compound  symmetry  case  theory  bulk modulus [GPa]
MgHgSi2P4  I-4  -  r2SCAN meta-GGA  83
Y2Zn2AsSbO2  P4mm  -  PET-MAD-S 1.6 (machine-learned potential)  74
ZnCuAg4  C2/m  -  PET-MAD-S 1.6 (machine-learned potential)  95
RbScC2O6  R-3  -  SevenNet-0 (machine-learned potential)  42
Rb2NaRhF6  Fm-3m  -  DFT (PBEsol)  46
HfTi3CN2  Imm2  -  MACE-MPA-0 (machine-learned potential)  232
AgLa2  P4/mmm  -  HSE06 hybrid DFT  35
WTiSi2  P2_1/m  -  DFT (PBEsol)  197
Rb2PtO2  Immm  -  DFT (PBEsol)  61
PtPdNi2Si2  P3m1  -  DFT (PBEsol)  154
InGa5Sb6  R3  -  PET-OMAD-S (machine-learned potential)  47
YZnCuSi2  I-4m2  -  DFT (PBEsol)  113
Ta4CO  C2/m  -  SevenNet-0 (machine-learned potential)  250
Nb2WCN2  Amm2  -  HSE06 hybrid DFT  363
Al3B2P3As2  R3m  -  HSEsol  104
CdHfN2  I4_1/amd  -  WC  190
WRh3  Pm-3m  -  PET-OMat-S (machine-learned potential)  276
Li4OI2  I4/mmm  -  DFT (PBEsol)  24
ScMnNiPt  F-43m  -  MACE-MPA-0 (machine-learned potential)  139
RbNa2As  Fm-3m  -  SevenNet-l3i5 (machine-learned potential)  22
Cs2PtS2  Immm  -  MACE-MPA-0+D3(BJ) (machine-learned potential)  35
BaSr2Ga3  P-1  -  DFT (PBEsol)  23
CaHgF4  P4/mmm  (1,1) superlattice  PET-MAD-S 1.6 (machine-learned potential)  93
CaLa2Ir  R3m  -  HSE06 hybrid DFT  25